Computed values

InGa2 (P63/mmc) | r²SCAN | volume per atom 21.0 Å³/atom
Sc4Co2CuZn (No. 166) | r²SCAN | volume per atom 16.7 Å³/atom
LaYAgAl (F-43m) | r²SCAN | volume per atom 26.3 Å³/atom
PdCu2Zn3 (No. 123) | r²SCAN | volume per atom 13.0 Å³/atom